DFT results

| Formula | Symmetry | System | Theory | Average volume per atom [A^3/atom] |
|---|---|---|---|---|
| Ta₀.₇₅Zr₂.₂₅AlC₂ | P6₃/mmc, #194 | random-alloy phase | r²SCAN | 15 |